Calculated properties

Q: What does r2SCAN+rVV10 give for amorphous (Al₂O₃)₀.₃₃₆(Y₂O₃)₀.₂₆₄(HfO₂)₀.₄ (remark: a learned potential made the glass)?
A: The mean Born effective charge of aluminum is 2.81 e, the mean Born effective charge of hafnium is 4.63 e, the mean Born effective charge of oxygen is -2.20 e and the mean Born effective charge of yttrium is 3.74 e.

Task: estimate the r2SCAN+rVV10 result for amorphous (B₂O₃)₀.₅₂(P₂O₅)₀.₂₂(Al₂O₃)₀.₁₈(Li₂O)₀.₀₈ (remark: a learned potential made the glass).
Answer: mean Born effective charge of aluminum 2.82 e, mean Born effective charge of boron 2.24 e, mean Born effective charge of lithium 1.10 e, mean Born effective charge of oxygen -1.53 e and mean Born effective charge of phosphorus 3.43 e

Task: estimate the r2SCAN+rVV10 result for amorphous Hf₀.₆₂Zr₀.₃₈O₀.₈₅₈N₀.₇₆₁ (remark: a learned potential made the glass).
Answer: mean Born effective charge of hafnium 4.87 e, mean Born effective charge of nitrogen -3.40 e, mean Born effective charge of oxygen -2.77 e and mean Born effective charge of zirconium 5.06 e

Task: estimate the r2SCAN+rVV10 result for amorphous Si66Zr19La15 oxynitride with 31% N (remark: a learned potential made the glass).
Answer: mean Born effective charge of lanthanum 4.12 e, mean Born effective charge of nitrogen -2.46 e, mean Born effective charge of oxygen -2.09 e, mean Born effective charge of silicon 3.30 e and mean Born effective charge of zirconium 4.63 e

Q: What does r2SCAN+rVV10 give for amorphous Ge29As21Te42Se8 (remark: a learned potential made the glass)?
A: The mean Born effective charge of arsenic is 0.17 e, the mean Born effective charge of germanium is 2.04 e, the mean Born effective charge of selenium is -1.90 e and the mean Born effective charge of tellurium is -1.16 e.

Task: estimate the r2SCAN+rVV10 result for amorphous Hf54Ta25La21 oxide (remark: a learned potential made the glass).
Answer: mean Born effective charge of hafnium 5.02 e, mean Born effective charge of lanthanum 4.35 e, mean Born effective charge of oxygen -2.50 e and mean Born effective charge of tantalum 5.65 e

Q: What does r2SCAN+rVV10 give for amorphous 65SiO₂-5B₂O₃-17.6Na₂O-7.5CaO-4.9MgO (mol%) (remark: a learned potential made the glass)?
A: The mean Born effective charge of boron is 2.03 e, the mean Born effective charge of calcium is 2.30 e, the mean Born effective charge of magnesium is 1.91 e, the mean Born effective charge of sodium is 1.08 e, the mean Born effective charge of oxygen is -1.61 e and the mean Born effective charge of silicon is 3.03 e.

Task: estimate the r2SCAN+rVV10 result for amorphous (SiO₂)₀.₇₅(MgO)₀.₂₅ (remark: a learned potential made the glass).
Answer: mean Born effective charge of magnesium 2.01 e, mean Born effective charge of oxygen -1.65 e and mean Born effective charge of silicon 3.18 e

Q: What does r2SCAN+rVV10 give for amorphous Ag₈Si₂₉S₆₃ (remark: a learned potential made the glass)?
A: The mean Born effective charge of silver is 0.92 e, the mean Born effective charge of sulfur is -1.29 e and the mean Born effective charge of silicon is 2.56 e.

Task: estimate the r2SCAN+rVV10 result for amorphous (SnO₂)₀.₇₃(ZrO₂)₀.₂₇ (remark: a learned potential made the glass).
Answer: mean Born effective charge of oxygen -2.18 e, mean Born effective charge of tin 4.15 e and mean Born effective charge of zirconium 4.94 e

Q: What does r2SCAN+rVV10 give for amorphous (TiO₂)₀.₈₄(PbO)₀.₀₈(WO₃)₀.₀₈ (remark: a learned potential made the glass)?
A: The mean Born effective charge of oxygen is -2.62 e, the mean Born effective charge of lead is 3.50 e, the mean Born effective charge of titanium is 5.28 e and the mean Born effective charge of tungsten is 6.44 e.

Task: estimate the r2SCAN+rVV10 result for amorphous (HfO₂)₀.₆₅₂(GeO₂)₀.₂₄₃(Ta₂O₅)₀.₁₀₅ (remark: a learned potential made the glass).
Answer: mean Born effective charge of germanium 3.85 e, mean Born effective charge of hafnium 5.03 e, mean Born effective charge of oxygen -2.34 e and mean Born effective charge of tantalum 5.68 e

Q: What does r2SCAN+rVV10 give for amorphous In₁₃Ge₂₅Se₆₂ (remark: a learned potential made the glass)?
A: The mean Born effective charge of germanium is 2.43 e, the mean Born effective charge of indium is 3.02 e and the mean Born effective charge of selenium is -1.63 e.

Q: What does r2SCAN+rVV10 give for amorphous (HfO₂)₀.₇₅(Al₂O₃)₀.₂₅ (remark: a learned potential made the glass)?
A: The mean Born effective charge of aluminum is 3.00 e, the mean Born effective charge of hafnium is 4.83 e and the mean Born effective charge of oxygen is -2.28 e.

Q: What does r2SCAN+rVV10 give for amorphous (ZrO₂)₀.₇₇₃(Ta₂O₅)₀.₁₂₃(La₂O₃)₀.₁₀₄ (remark: a learned potential made the glass)?
A: The mean Born effective charge of lanthanum is 4.38 e, the mean Born effective charge of oxygen is -2.53 e, the mean Born effective charge of tantalum is 5.77 e and the mean Born effective charge of zirconium is 5.13 e.

Q: What does r2SCAN+rVV10 give for amorphous (ZrO₂)₀.₅₈₁(Bi₂O₃)₀.₁₆₃(TiO₂)₀.₂₅₆ (remark: a learned potential made the glass)?
A: The mean Born effective charge of bismuth is 4.28 e, the mean Born effective charge of oxygen is -2.62 e, the mean Born effective charge of titanium is 4.83 e and the mean Born effective charge of zirconium is 5.23 e.